Computed values

According to r²SCAN, NaCd$_2$F$_5$ [Cmcm, #63] has a Bader partial charge averaged over Na sites of 0.91 e, a Bader partial charge averaged over Cd sites of 1.50 e and a Bader partial charge averaged over F sites of -0.78 e.